| Compound | Symmetry | Case | Functional | Remark | Result | experiment |
|---|---|---|---|---|---|---|
| tetragonal AgMgPS₄ | I4̄, No. 82 | - | r2SCAN+rVV10 | - | compression modulus 41 GPa | - |
| trigonal LaTiTaO₆ | P3̄1m, No. 162 | - | r2SCAN | - | average volume per atom 13.7 A^3/atom | - |
| orthorhombic Tl₂LaCl₅ (011) | Pnma, No. 62 | - | r2SCAN+rVV10 | - | surface energy 0.29 J m⁻² | - |
| tetragonal Pd₂CuHg₂ (001) | I4/mmm, No. 139 | sites: 1 | RPA, on RPBE's structures | relaxed again to a volume 9% larger than its try's | adsorption energy ΔE_ads of O at the random-phase approximation (RPA) level 2.17 eV; OOH adsorption energy E_ads calculated within the random-phase approximation (RPA) 3.75 eV; ΔE_O* − ΔE_OOH* at the RPA level -1.58 eV | - |
| MnAl2 | I4/mmm | - | r2SCAN | - | average volume per atom 14.1 A^3/atom | - |
| rhombohedral Ga₂Se₂S | R3m, No. 160 | - | HSE06 | - | calculated bandgap energy 1.94 eV | - |
| hexagonal Ba₃NTe | P6₃/mmc, No. 194 | - | r2SCAN | - | G-modulus 10 GPa; tensile modulus 27 GPa | - |
| LiAl2PN4 | Pmn21 | - | r2SCAN | - | average volume per atom 9.9 A^3/atom | - |
| orthorhombic LiAl₇As₆Se₂ | Pmc2₁, No. 26 | - | r2SCAN+rVV10 | - | crystallographic density Dx 3.66 g/cm³; ΔE vs. competing phases 8 meV atom⁻¹; cohesive energy of the solid 3.98 eV/atom | - |
| BiCuO2 | C2/c | - | HSE06 | - | formation energy per atom -0.85 eV/atom | - |
| orthorhombic Al₂Se₃ | Cmc2₁, No. 36 | - | r2SCAN | - | formation energy per atom -1.00 eV/atom | Al2Se3 (phase not stated): formation enthalpy = -135 kcal/mol (298 K) |
| tetragonal NbInAl₂ (111) | I4/mmm, No. 139 | - | PBEsol | - | E_vac − EF 4.24 eV | - |